First-principles data

We ran r²SCAN on the (0 1 0) face of CsTlF$_2$ (C2/m, no. 12) (8.3 Å film) and found that its ionization potential (IP) is 5.29 eV.
We ran GGA-PBEsol on Ta$_2$OsRu (C2, no. 5) and found that its computed band gap is 0.00 eV.
When Ag substituting for Ge in Ge2N2O (Cm) (1 in 12) is calculated with TASK, the net spin magnetization integrated over the cell is 1 μ_B and the maximum local spin moment is 0.377 μ_B.
When Hf substituting for Zr (site 2 of 2) in ordered Zr$_{0.8}$Ti$_{0.2}$N (R-3m, no. 166) (25% Hf) is calculated with HSE, the density of states N(E) averaged over approximately E$_F$ ± 0.4 eV is 0.284 states/eV per atom.
We ran LDA on a neutral Zn vacancy (site 3 of 3) in CdZn3STe3 (Pm) (32-atom cell, from the pure elements) (remark: doubtful: it includes the strain energy of another functional's geometry) and found that its defect formation energy is 2.70 eV.
We ran PBEsol+DMFT on Cs$_2$Li$_2$TiO$_4$ (P-1, no. 2) and found that its maximum dynamically screened moment of a d shell in the paramagnetic state is 0.035 μ_B and its highest instantaneous on-site magnetic moment of the d electrons is 1.236 μ_B.
We ran r²SCAN on the (1 0 0) face of Mg$_2$AgGaSe$_4$ (I-42m, no. 121) (8.9 Å film) and found that its ionization potential (IP) is 6.09 eV.
When TiNbAu8 (P4/m) is calculated with r²SCAN, the net spin moment is 0.14 μB per atom.
When CaZn$_2$Bi$_2$ (P-3m1, no. 164) is calculated with r2SCAN+SOC, the atomic volume is 27.4 Å3/atom.
When a neutral Ru antisite on the Rh site (next to 2 Pt, 6 Rh and 4 Ru) in Ru$_5$Rh$_4$Pt (Pm, no. 6) (40-atom cell) is calculated with GGA-PBEsol, the density of states N(E) averaged over approximately E$_F$ ± 0.4 eV is 1.133 states/eV per atom.
We ran GGA-PBEsol on Cu substituting for Zn in beta-NaFeO2-type ZnGeN$_2$ (1 in 8) and found that its ΔE$_{sub}$ is 2.29 eV.
When Ag substituting for Pd (13-fold site) in Pd$_2$Bi (P-62m, no. 189) (1 in 18) is calculated with optB88-vdW (remark: doubtful: it includes the strain energy of another functional's geometry), the ΔE$_{sub}$ is 0.25 eV.
We ran SCAN+rVV10 on a nanosheet of CaPS$_3$ (R-3, no. 148) (2 layers) and found that its electron affinity (EA) is 3.89 eV.
We ran vdW-DF2 on Ga substituting for Si in MgSnSi$_2$O$_7$ (C2, no. 5) (1 in 6) and found that its net spin magnetization integrated over the cell is 1 μ_B and its maximum local spin moment is 0.173 μ_B.
When the (1 1 0) face of TiTaWAl (F-43m, no. 216) (6.7 Å film) is calculated with r2SCAN+SOC, the density of states N(E) averaged over approximately E$_F$ ± 0.2 eV is 0.613 states/eV per atom.
When a neutral Ga vacancy (5-fold site) in Hf3Cu6Ga5 (C2/m) (28-atom cell, from the pure elements) is calculated with optPBE-vdW (remark: doubtful: it includes the strain energy of another functional's geometry), the defect formation energy is 1.48 eV.